Computed values

Crystal & Symmetry & System & Theory & Result \\
\hline
fluorite-type PtIn$_2$ & - & (311) surface, 3.8-Å-thick slab & N12 & work function 3.50 eV \\
Rb2AsP2 & Fmmm & Se substituting for As, 1 in 6 & r2SCAN meta-GGA & net spin moment of the cell 1 μB; largest spin moment on one atom 0.101 μB \\